We ran r2SCAN+rVV10 on sphalerite-type AlN with 2.08% Si occupancy of the cation sites and 2.08% C occupancy of the anion sites (zero stress, one Al₄₇SiCN₄₇ special quasirandom structure (SQS)) and found that its effective coordination of C atoms is 3.8 and its average bond length lav of C is 1.879 Å.